a-InGaZnO4 at a low density of 5.24 g/cm³, O atom (neighbours Ga at 1.81 Å (which has 4 O), Ga at 1.89 Å (4 O), In at 2.18 Å (6 O); 2.69 Å from the defect) at an O vacancy (charge +1; the missing O was bonded to 2 Ga and 1 Zn; nearest metals Ga at 1.8 Å, Ga at 1.8 Å, Zn at 2.2 Å, Ga at 3.2 Å and In at 3.4 Å) | LAK on r2SCAN geometries (remark: not checked against measurements; a learned potential made the glass; this form is never the stable one in HSE06) | contact hyperfine parameter for O-17 -54.2 MHz | ¹⁷O hyperfine tensor eigenvalue closest to zero -42.3 MHz | ¹⁷O HFC tensor principal value of intermediate magnitude -42.8 MHz | ¹⁷O hyperfine coupling A_zz (largest-magnitude principal value) -77.5 MHz
amorphous SiO2 film surface with an areal OH density of 4.1/nm², reaction Ru(tmm)(CO)3 → Ru(tmm)(CO)2* + CO (Ru(tmm)(CO)3 = tricarbonyl(trimethylenemethane)ruthenium) at a full inhibitor layer of (dimethylamino)trimethylsilane (bound by SiMe3(NMe2) + H* → SiC3H9* + C2H7N; 2.8 per nm²), less one molecule per cell,, simulation cell cross-section 1.45 nm² | HSE06-D3(BJ)//r2SCAN+rVV10 (remark: not checked against measurements; one patch of a glass that a learned potential made; the slab has a lower form) | apparent barrier (transition state vs. separated reactants) 1.27 eV | transition-state energy relative to the adsorbed state 1.91 eV | transition-state destabilization by the inhibitor (positive if raised), inhibited minus uninhibited surface at their respective best sites 0.32 eV | reaction energy from the separated reactants to the adsorbed products 0.79 eV | overall energy change of reaction from isolated reactants to isolated products 1.03 eV